| compound | symmetry | method | remark | result |
|---|---|---|---|---|
| CaZnBiH | P3m1 | DFT-PBEsol | doubtful | mean electronic relative permittivity 15.61; long-wavelength refractive index (mean over directions) 3.951 |
| Mg₅PdZn | P4/mmm | PET-OMat-S (machine-learned potential) | - | shear modulus (Hill average) 24.67 GPa; Young's modulus (Hill average) 63.42 GPa; elastic constant C11 87.41 GPa; elastic constant C12 20.47 GPa; elastic constant C13 41.40 GPa; elastic constant C33 62.44 GPa |